DFT results

1. SrLa2Ag2Al7 (C2/m), neutral Al vacancy (6-fold site), 36-atom cell: r2SCAN+SOC average DOS within approximately ±0.4 eV of the Fermi level 0.448 states/eV per atom
2. intermetallic Ag₃Al₅ (P2/m): optB88-vdW average DOS within approximately ±0.4 eV of the Fermi level 0.306 states/eV per atom
3. Pt2Al (Pnma), Sn substituting for Al, 1 in 8: DFT-PBEsol average DOS within approximately ±0.4 eV of the Fermi level 0.358 states/eV per atom
4. intermetallic TiTa₆W₅ (Immm), neutral Ti-on-W antisite (Ti_W) (site 1 of 3), 24-atom cell: optB86b-vdW average DOS within approximately ±0.4 eV of the Fermi level 0.991 states/eV per atom
5. intermetallic La₂YPt₂ (P4/mbm), neutral missing Pt atom (V_Pt), 30-atom cell: vdW-DF-cx average DOS within approximately ±0.4 eV of the Fermi level 1.017 states/eV per atom
6. intermetallic Mn₃FeCo₂Ni₁₀ (Fmmm), vanadium-for-Mn substitution (site 1 of 2), 1 in 6: DFT-PBEsol average DOS within approximately ±0.4 eV of the Fermi level 1.024 states/eV per atom, spin polarization ratio near the Fermi energy 0.34 %, total spin moment per cell 34.98 μB, maximum spin magnetic moment on a single atom 3.076 μB
7. TiV₃C₂P₂ (P3m1), Se-for-P substitution (Se_P) (next to 3 Ti and 3 V), 1 in 8: DFT-HSE06 average DOS within approximately ±0.4 eV of the Fermi level 0.289 states/eV per atom
8. intermetallic MgTi₂Rh₃ (P4/mmm): HSE12s average DOS within approximately ±0.4 eV of the Fermi level 0.534 states/eV per atom
9. Ca₂IrAgC (calcium iridium silver carbide) (P4/mmm), neutral Xe in an interstitial position (Xeᵢ), 30-atom cell: HSEsol average DOS within approximately ±0.4 eV of the Fermi level 0.266 states/eV per atom
10. YAsTe (P4/nmm): MS-PBEl average DOS within approximately ±0.4 eV of the Fermi level 0.314 states/eV per atom
11. RhPd2In4 (I4/mmm), neutral Pd vacancy, 28-atom cell: DFT-HSE06 average DOS within approximately ±0.4 eV of the Fermi level 0.384 states/eV per atom
12. intermetallic AuSnBi (R3): DFT-HSE06 average DOS within approximately ±0.4 eV of the Fermi level 0.391 states/eV per atom